Calculated properties

At the RPBE level, MoSi$_{2}$ (space group I4/mmm, #139) (C11b, tension ∥ [101], all other σ$_{ij}$ = 0) shows a true tensile stress at 1% strain of 4.34 GPa, a true tensile stress at 2.5% strain of 10.3 GPa, a true tensile stress at 5% strain of 18.5 GPa, a true tensile stress at 7.5% strain of 24.6 GPa and a true tensile stress at 10% strain of 29.1 GPa. At the optB88-vdW//rev-vdW-DF2 level, the reaction PH2* → PH* + H* on Al/Ni-terminated NiAl(110) (remark: the same calculation in rev-vdW-DF2 missed its lab check) shows a reaction barrier measured from the adsorbed reactant of 0.30 eV. At the PBEsol (partly with r2SCAN force constants) + T-matrix and Boltzmann transport level, Ni on B's site in BN (space group F-43m) (neutral, 3 unpaired electrons, 1e20 defects/cm³) (remark: the same calculation in r2SCAN missed its lab check; leaves out scattering by the defect's spin or reorientation; from a small supercell, whose images affect the defect strongly) shows a mode-averaged phonon scattering rate at 3 THz due solely to defect-induced mass disorder of 0.41 ns⁻¹, a mode-averaged phonon scattering rate at 4 THz due solely to defect-induced mass disorder of 1.6 ns⁻¹, a mode-averaged phonon scattering rate at 6 THz due solely to defect-induced mass disorder of 16 ns⁻¹, a mode-averaged phonon scattering rate at 8 THz due solely to defect-induced mass disorder of 170 ns⁻¹, a mode-averaged phonon scattering rate at 12 THz due solely to defect-induced mass disorder of 130 ns⁻¹ and a mode-averaged phonon scattering rate at 16 THz due solely to defect-induced mass disorder of 70 ns⁻¹. At the transition-state theory on HSE06-D3(BJ)//r2SCAN+rVV10 with a ωB97M-V cluster correction level, the reaction SiHCl3(g) → SiHCl2* + Cl* (dissociative adsorption) at the two atoms of one dimer (bare Si and bare Si) on otherwise H-covered Si(001)-2×1 (2.36 nm² cell) (remark: r2SCAN+rVV10 missed its lab check on barriers) shows a log10 r (r in s⁻¹ per free site), from the gas phase at 1 Torr and 400 °C of 2.7, a log10 r (r in s⁻¹ per free site), from the gas phase at 1 Torr and 600 °C of 2.4, a log10 r (r in s⁻¹ per free site), from the gas phase at 1 Torr and 800 °C of 2.3, a log10 r (r in s⁻¹ per free site), from the gas phase at 1 Torr and 1000 °C of 2.2, a lg(k/s⁻¹), adsorbed state → TS, at 400 °C of 10.3 and a lg(k/s⁻¹), adsorbed state → TS, at 600 °C of 10.6. At the r2SCAN level, a Ga atom (bonded to 4 O; 2.40 Å from the defect) at interstitial H (charge -1; as a hydroxyl; nearest metals Ga at 2.4 Å, Ga at 2.5 Å, Zn at 2.8 Å, Ga at 2.9 Å and Ga at 3.1 Å) in a-InGaZnO$_{4}$ (remark: not checked against measurements; a learned potential made the glass; metals trap two of the electrons, and in HSE06 such forms are almost never as stable as charge +1; without the cell's charged background, about 0.2 eV higher per unit of positive charge; with the core hole its sign may differ) shows a Ga 1s binding energy shift in the initial-state approximation, relative to the Ga mean in the pristine film of 0.22 eV and an initial-state ΔBE(Ga 1s) vs. the same atom without the defect of 0.32 eV. At the r2SCAN+rVV10 level, wurtzite AlN doped with 16.7% Sc on the cation sites ((0001)-oriented film at -2% biaxial strain, single Al$_{40}$Sc$_{8}$N$_{48}$ special quasirandom structure, monodomain) shows a clamped-ion piezoelectric coefficient e33 of -0.61 C m⁻², an internal-strain term of e33 of 2.07 C m⁻² and a C33 at fixed internal atomic coordinates of 450 GPa. At the rev-vdW-DF2 level, Sb substituting for one Si atom in the outermost atomic layer of Si-terminated IrSi(011) (crystal axes b, a, c in order of increasing length) (remark: this method missed its lab check on pure metals; reference state: a whole plane shifted sideways, so it may depend on the slab's size) shows a solute segregation energy (zero at the corresponding site 4.5 Å deep, negative where this site is more stable) of -1.57 eV. According to CCSD(T)//ωB97X-D3(BJ), the gas-phase ion-pair formation e⁻ + MgH(OMe) → MgH⁺ + OCH3⁻ + e⁻ (remark: not checked against measurements) has a thermochemical onset at 0 K of 9.65 eV. At the transition-state theory with Eckart tunneling on ωB97M-V//ωB97X-D3(BJ) level, the gas-phase reaction Si(CH3)3(NHSi(CH3)3) + Si(OH)(OSiH3)3 → Si(CH3)3(OSi(OSiH3)3) + Si(CH3)3(NH2) (second reactant: a molecular model of a lone silanol; surface modeled: silica) (remark: not checked against measurements) shows a decadic logarithm of the reaction rate constant in cm³ per molecule per second at 100 °C in the high-pressure limit of -26.1, a decadic logarithm of the reaction rate constant in cm³ per molecule per second at 200 °C in the high-pressure limit of -24.6, a decadic logarithm of the reaction rate constant in cm³ per molecule per second at 300 °C in the high-pressure limit of -23.6 and a decadic logarithm of the reaction rate constant in cm³ per molecule per second at 400 °C in the high-pressure limit of -22.8. At the HSE06 on r2SCAN geometries level, a Zn atom (bonded to 4 O; 3.40 Å from the defect) at an O vacancy holding one H (charge +1; as H on metal; the missing O was bonded to 1 In, 1 Ga and 2 Zn; nearest metals Ga at 1.9 Å, Zn at 2.0 Å, In at 2.5 Å, Zn at 2.6 Å and Zn at 3.3 Å) in amorphous indium gallium zinc oxide with an atomic ratio of In:Ga:Zn = 1:1:4 (remark: such values missed their lab check; a learned potential made the glass) shows a QCC C_Q for Zn-67 of 19.0 MHz. At the LAK on r2SCAN geometries level, an O atom (bonded to 1 In, 1 Ga and 1 Zn; 2.66 Å from the defect) at interstitial H (charge -1; as H on metal; nearest metals Zn at 1.7 Å, Zn at 1.7 Å, Ga at 2.5 Å, Zn at 3.0 Å and Ga at 3.2 Å) in amorphous In-Ga-Zn oxide (In:Ga:Zn = 1:1:2) (remark: such values missed their lab check; a learned potential made the glass; usually not the lowest form at this charge) shows a ¹⁷O quadrupolar coupling constant C_Q of 4.84 MHz. According to transition-state theory on rev-vdW-DF2//r2SCAN+rVV10 (no better than guessing on published processes), the initial uptake of tetrakis(dimethylamido)hafnium with no inhibitor on bare W(110) versus amorphous HfO2 with 6.7 OH per nm² (precursor at 10 Pa) (remark: this method missed its lab check on sticking probabilities; first steps on ideal surfaces, not a film's selectivity; one patch of a glass that a learned potential made; this approach missed its lab check on selectivity; uptake on W(110) may be too high) has a decadic logarithm of the uptake rate ratio r(W(110))/r(HfO$_{2}$) at 150 °C of 0.0, a decadic logarithm of the uptake rate ratio r(W(110))/r(HfO$_{2}$) at 250 °C of 0.0 and a decadic logarithm of the uptake rate ratio r(W(110))/r(HfO$_{2}$) at 350 °C of 0.2.